DFT results

Calculations on a freestanding (110) thin film (t = 0.75 nm) of Co1 Si2 (#225) (thickness: 4 atomic layers, adsorbate: Cl (ordered, top side only), coverage: 5 atoms/nm²) with DFT-r2SCAN (remark: not checked against measurements) yield a chlorine adsorption energy ΔE$_{ads}$ per adatom (referenced to ½ Cl$_{2}$, negative if favorable, without zero-point correction) of -1.98 eV.
Calculations on a free-standing 0.77 nm thick (100) film of Ir (Fm-3m) (4 atomic layers, with 6.7 Cl atoms/nm² adsorbed in an ordered layer on the top face) with PBEsol on rescaled r²SCAN geometries (remark: not checked against measurements) yield a chlorine adsorption energy ΔE$_{ads}$ per adatom (referenced to ½ Cl$_{2}$, negative if favorable, without zero-point correction) of -2.14 eV.
With RPBE on rescaled r²SCAN geometries, we obtain for a freestanding (110) thin film (t = 0.76 nm) of Cu (#225) (thickness: 6 atomic layers, adsorbate: Cl (ordered, top side only), coverage: 5.5 atoms/nm²) (remark: not checked against measurements) a chlorine adsorption energy ΔE$_{ads}$ per adatom (referenced to ½ Cl$_{2}$, negative if favorable, without zero-point correction) of -1.92 eV.
With DFT-r2SCAN, we obtain for a freestanding (110) thin film (t = 1.21 nm) of Al1 Ni1 (#221) (thickness: 6 atomic layers, adsorbate: Cl (ordered, top side only), coverage: 8.6 atoms/nm²) (remark: not checked against measurements; the adsorbed atoms are so close that they probably repel and overlap) a chlorine adsorption energy ΔE$_{ads}$ per adatom (referenced to ½ Cl$_{2}$, negative if favorable, without zero-point correction) of -1.74 eV.